Simulation summary

| crystal | symmetry | system | functional | remark | result |
|---|---|---|---|---|---|
| Hf3Cr2Mn7 | R-3m | - | r2SCAN with spin–orbit coupling | - | Cr orbital moment for magnetization along [0.50 1 −0.18] -0.037 μB |
| Cs2LiHgBr5 | Cmc2_1 | - | r2SCAN+rVV10 | - | asymmetry parameter η of the Li EFG tensor 0.49; EFG V_zz (Hg) -22.7 ×10²¹ V/m²; asymmetry parameter η of the Hg EFG tensor 0.48 |
| Sr2Ag3In4Sn | P-4m2 | - | DFT-r2SCAN | - | elastic constant C44 7.7 GPa |
| V2Co2Zn | P4/mbm | - | DFT-r2SCAN | - | energy of the lowest competing magnetic order relative to the lowest altermagnetic order 5.8 meV per magnetic atom |
| SrIrAgGe | P4/nmm | - | DFT-r2SCAN | - | EFG V_zz (Ir) 16.6 ×10²¹ V/m²; asymmetry parameter η of the Ir EFG tensor 0.00 |
| YIrSi | Pnma | - | DFT-r2SCAN | - | EFG V_zz (Ir) 13.7 ×10²¹ V/m²; asymmetry parameter η of the Ir EFG tensor 0.99; absolute value of eQV_zz/h at the iridium nucleus 270 MHz; Ir NQR frequency ν_NQR (highest line) 156 MHz |
| CsPtS2 | Cmcm | - | r2SCAN+rVV10 shifted to the HSE06 gap | - | refractive index in the long-wavelength limit 3.40; refractive index n (λ = 589 nm) 1.41 |
| CuNb13O33 | C2/m | titanium incorporated on the niobium sublattice, Wyckoff position 4i (0.29, 0, 0.87), at the chemical potential limit that most favours the defect | r2SCAN with HSE06 band edges | further charges may be stable; By its imaginary polar vibration the perfect crystal would distort at 0 K, and these numbers are for the undistorted form | defect formation energy at the valence band maximum (q = -1) 1.42 eV |